At the r²SCAN level, monoclinic ThNa2K2O4 (C2/m, no. 12) shows a principal component of the electric field gradient at the potassium site of 3.80 ×10²¹ V/m², a quadrupole asymmetry parameter for potassium of 0.42, an absolute value of eQV_zz/h at the potassium nucleus of 5.54 MHz, a highest NQR transition frequency for K of 2.85 MHz, a principal component of the electric field gradient at the sodium site of -1.65 ×10²¹ V/m² and a quadrupole asymmetry parameter for sodium of 0.95.
According to r²SCAN, orthorhombic Ga2PtCa (Cmcm, no. 63) has a principal component of the electric field gradient at the calcium site of 3.00 ×10²¹ V/m², a quadrupole asymmetry parameter for calcium of 0.94, an absolute value of eQV_zz/h at the calcium nucleus of 2.96 MHz, a highest NQR transition frequency for Ca of 0.575 MHz, a principal component of the electric field gradient at the gallium site of 5.93 ×10²¹ V/m² and a quadrupole asymmetry parameter for gallium of 0.07.